Computed values

Q: What does AM05 give for Ni2BiAsP2 (P21) (remark: doubtful: it includes the strain energy of another functional's geometry)?
A: The formation energy referenced to the Pca21 phases of NiAsP and NiBiP is 38.38 meV/atom.